DFT results

We ran MS2 on Cu2SiSe2S (Cmc21) (remark: doubtful: it includes the strain energy of another functional's geometry) and found that its formation energy referenced to the Cmc21 phases of Cu2SiS3 and Cu2SiSe3 is 12.3 meV per atom.

When the B_Ge defect in Ba2GeP2 (P21/c) (1 in 8) is calculated with optPBE-vdW, the total magnetic moment per cell is 0.998 μ_B and the highest spin magnetic moment among all atomic sites is 0.108 μ_B.